{"formula": "Hf-Nb-Fe compound HfNb₃Fe₈", "sg": "P3m1", "xc": "r2SCAN meta-GGA", "worst-axis resistivity scaling figure of merit ρ0 × λ [×10⁻¹⁶ Ω m²]": 21.2, "spin polarization of the current [%]": -1}
{"formula": "Pt3GeSi2", "sg": "P21/m", "xc": "r2SCAN meta-GGA", "lightness (L*)": 75, "a* value": 0.00, "color parameter b*": 2, "chroma C*": 2}
{"formula": "La2Ni4GaAl", "sg": "P-3m1", "xc": "r2SCAN meta-GGA", "avg. Bader charge (La) [e]": 1.39, "avg. Bader charge (Ni) [e]": -1.00, "avg. Bader charge (Ga) [e]": -0.15, "avg. Bader charge (Al) [e]": 1.35}
{"formula": "Nb-Mo-Ga compound Nb₆Mo₂Ga", "sg": "P-3m1", "xc": "r2SCAN meta-GGA", "Vzz(Mo) [×10²¹ V/m²]": 0.27, "Mo quadrupolar asymmetry parameter ηQ": 0.00, "absolute value of the nuclear quadrupole coupling constant of molybdenum [MHz]": 0.142, "highest Mo NQR frequency [MHz]": 0.043, "Vzz(Ga) [×10²¹ V/m²]": -1.50, "Ga quadrupolar asymmetry parameter ηQ": 0.00}
{"formula": "Ba3Cd2Sb4", "sg": "C2/m", "xc": "r²SCAN+rVV10", "avg. Bader charge (Ba) [e]": 1.30, "avg. Bader charge (Cd) [e]": 0.18, "avg. Bader charge (Sb) [e]": -1.07}
{"formula": "La-Cu-Sn compound La₃Cu₂Sn₄", "sg": "C2/m", "xc": "r2SCAN meta-GGA", "cell volume per atom [Å³/atom]": 26.0}
{"formula": "Ta-Pd-Pt compound Ta₂PdPt₉", "sg": "P4/mmm", "xc": "r2SCAN meta-GGA", "worst-axis resistivity scaling figure of merit ρ0 × λ [×10⁻¹⁶ Ω m²]": 29.7}
{"formula": "V-Fe compound V₅Fe₂", "sg": "C2/m", "xc": "r2SCAN meta-GGA", "log-log slope of magnetic moment versus volume": 4.42, "bulk modulus [GPa]": 132}